First-principles data

compound	symmetry	case	functional	remark	highest optical phonon frequency at Γ [1/cm]
PdAg	P-6m2	-	DFT (PBEsol)	without LO-TO splitting	206
InGa2Al3As6	Pmm2	-	r2SCAN meta-GGA	without LO-TO splitting	375
YTaAl4	F-43m	-	PET-MAD-S 1.6 (machine-learned potential)	without LO-TO splitting	498
gallium orthovanadate	F-43m	on the lattice of AlVO4	PET-OMat-S+D3(BJ) (machine-learned potential)	without LO-TO splitting	1092